DFT results

Ag5Al in P4/mmm, Al_i^{0}, 24-atom simulation cell / r2SCAN / density of states within about 0.4 eV of the Fermi energy 0.231 states/eV per atom
orthorhombic perovskite ytterbium chromite, O_i^{0}, 40-atom simulation cell / PBEsol / maximum atomic displacement in the host lattice 0.508 angstrom
ordered ScInTe1.75Se0.25 in R3m / MACE-MPA-0 (machine-learned potential) / G_VRH 17.51 GPa / VRH-averaged elastic modulus E 43.42 GPa / C11 52.01 GPa / C12 14.41 GPa / C13 16.19 GPa / C33 52.60 GPa
(100) YSc2N3 surface in P2_1/m, 16.9 Å thick film / PBEsol / ionization potential (IP) 3.10 eV
ScHfZr6 in P-6m2, Hf_Zr^{0} (site 2 of 2), 24-atom simulation cell / HSE06 / density of states within about 0.4 eV of the Fermi energy 0.582 states/eV per atom
YMn2Al2C in P4/mmm, Mn_Al^{0}, 24-atom simulation cell / SCAN+rVV10 / density of states within about 0.4 eV of the Fermi energy 0.441 states/eV per atom / near-EF spin polarization -22.24 % / total spin moment per cell 14.27 μ_B / maximum spin magnetic moment on a single atom 3.637 μ_B
Y3Ga2SnGe in Cm / BEEF-vdW / E_form -0.68 eV per atom
Y2PdGa2 in C2/m / PET-OMat-S (machine-learned potential) (remark: without LO-TO splitting) / top zone-centre optical mode 208 1/cm
MgSc2GeO6 in R3, Mg_Sc^{0} (site 1 of 2), pure-element reservoirs, 40-atom supercell / AM05 (remark: doubtful: it includes the strain energy of another functional's geometry) / defect formation enthalpy ΔHf 4.60 eV
(101) ScV2Ga4 surface in I4/mmm, 8.0 Å thick film / PBEsol / density of states within about 0.2 eV of the Fermi energy 0.833 states/eV per atom
Pd5AuAs in P4/mmm / r2SCAN+SOC / density of states within about 0.4 eV of the Fermi energy 0.498 states/eV per atom
(10-11) RhPt4 surface in R-3m, 4.8 Å thick film / r2SCAN+rVV10+SOC / E_vac − EF 5.68 eV
Ca3Pd2 in R-3, neutral Pd-on-Ca antisite (14-fold site), 30-atom cell, Ca-rich / PET-OMat-S (machine-learned potential) / defect formation enthalpy ΔHf 1.89 eV
Ca2Pt3Cu in R-3m, Pt_Cu^{0}, pure-element reservoirs, 24-atom supercell / HSE06 (remark: doubtful: it includes the strain energy of another functional's geometry) / defect formation enthalpy ΔHf -0.53 eV
TaMo7 in P4/mmm, neutral Mo-on-Ta antisite, 32-atom cell / PBEsol / density of states within about 0.4 eV of the Fermi energy 0.571 states/eV per atom
ordered PbSe0.5Te0.5 in I4_1/amd, Va_Pb^{0}, 32-atom simulation cell / DD-RSH-CAM / total spin moment per cell 0.000 μ_B / maximum spin magnetic moment on a single atom 0.178 μ_B
Sr2SeBr2, Te_Br in a sheet, 1 out of 14 / r2SCAN / ionization potential (IP) 6.45 eV
CuCoAs in P4/nmm / LDA / density of states within about 0.4 eV of the Fermi energy 0.689 states/eV per atom / maximum spin magnetic moment on a single atom 0.001 μ_B
(110) Cu2HgSiS2Se2 surface in Fmm2, 8.3 Å thick film / PBEsol / ionization potential (IP) 5.53 eV
Zr6AuSn in Pm-3, Sn_Zr^{0}, 32-atom simulation cell / r2SCAN+SOC / density of states within about 0.4 eV of the Fermi energy 0.864 states/eV per atom
KAg2PSe4 in I-42m, (100) surface, 6.8 Å film / HSE06 / theoretical lowest direct bandgap 2.224 eV
(11-20) CaAlAsO surface in P6_3mc, 5.8 Å thick film / r2SCAN / ionization potential (IP) 4.74 eV
Li2H2Zn2C2SeO7 in Cm, closely spaced impurity pair / r2SCAN / pair interaction energy E_int (negative values indicate attraction) 0.035 eV
(11-20) SrYAu2Zn2 surface in P-3m1, 4.5 Å thick film / HSEsol (remark: doubtful: it includes the strain energy of another functional's geometry) / surface energy σ 1.09 J/m^2